Simulation summary

At the BEEF-vdW level, a neutral vacancy on the O sublattice (V$_\text{O}$) in rhombohedral AgNO$_{3}$ in R$\bar{3}$c (cell size N$_{atoms}$ = 30) shows a calculated widest gap near the Fermi level of 2.113 eV and a calculated gap between filled and empty levels of 2.113 eV.

According to r2SCAN, YScAlInN4 in P2/m has a calculated widest gap near the Fermi level of 1.874 eV and a calculated gap between filled and empty levels of 1.874 eV.

According to HSE06, monoclinic Al$_{2}$InN$_{3}$ in Cc has a calculated widest gap near the Fermi level of 3.233 eV and a calculated gap between filled and empty levels of 3.233 eV.

At the HSE06 level, a substitutional Cd impurity at the W site (Cd$_\text{W}$) in scheelite-type BaO$_{4}$W in I4$_{1}$/a (1-in-8 replacement) (remark: doubtful) shows a calculated widest gap near the Fermi level of 3.104 eV.